Lu1 Pb1 Pd1 [P-62m] by SevenNet-l3i5 (machine-learned potential) → shear modulus (Hill average) 20.14 GPa, Young's modulus (Hill average) 56.01 GPa, elastic constant C11 117.5 GPa, elastic constant C12 77.27 GPa, elastic constant C13 74.94 GPa, elastic constant C33 90.35 GPa
Ge1 N1 Sc3 [P4/mbm], (1 0 1) slab, 7.1 Å film by r2SCAN → mean distance to the nearest neighbour 2.221 Å, distance between the film's outermost nuclei 6.597 Å, shortest distance between two atoms 1.948 Å
Ge1 Se1 Te1 [P2<sub>1</sub>/m] by r2SCAN → density of states within about 0.2 eV of the Fermi level 0.040 states/eV per atom
IrO<sub>2</sub> (iridium oxide) [P4<sub>2</sub>/mnm], (1 0 0) slab, 11.2 Å film by r2SCAN (remark: doubtful: it includes the strain energy of another functional's geometry) → surface energy 2.35 J/m2
Cr2 Sb1 Te6 [P-31m] by PBEsol (remark: not the ground state) → formation energy -0.10 eV/atom
Fe1 Ga1 Rh1 Ru1 [F-43m], (1 1 0) slab, 4.2 Å film by r2SCAN (remark: doubtful) → surface energy 2.21 J/m2
ordered Mg<sub>0.4</sub>Cd<sub>0.6</sub>Te [Imm2], (1 0 0) slab, 9.2 Å film by TPSS (remark: doubtful: it includes the strain energy of another functional's geometry) → surface energy 0.24 J/m2
NpPd2Si2 [I4/mmm] by LDA (remark: not the ground state) → volume 16.1 Å³/atom
Br2 Cl4 Cs2 Te1 [I4/mmm], (1 0 0) slab, 3.8 Å film by LDA → ionization potential 6.41 eV
tetragonal Pt<sub>3</sub>Al [P4/mbm], lutetium atom occupying a platinum lattice site (site 2 of 3), 1 in 24 by HSE06 → density of states within about 0.4 eV of the Fermi level 0.343 states/eV per atom
ordered Ta<sub>0.75</sub>Nb<sub>0.25</sub>S<sub>2</sub> [Imm2] by r2SCAN+D3(BJ) → volume 19.2 Å³/atom
Sc5N4 [R-3m], neutral N vacancy (site 1 of 2), 36-atom cell, N-rich by PBEsol → formation energy 4.61 eV
SrGeF6 [R-3] by mBJ → calculated widest gap near the Fermi level 9.859 eV, calculated gap between filled and empty levels 9.859 eV
GeI2 [P-3m1], sheet, 4 layers by HSE12s → ionization potential 6.23 eV
ordered Hf<sub>0.5</sub>Ti<sub>1.5</sub>Al [P-3m1] by HSE06 → formation energy -0.33 eV/atom
Al1 Ru2 Ta3 [P4/mmm], (1 1 0) slab, 8.4 Å film by SevenNet-l3i5 (machine-learned potential) → surface energy 1.79 J/m2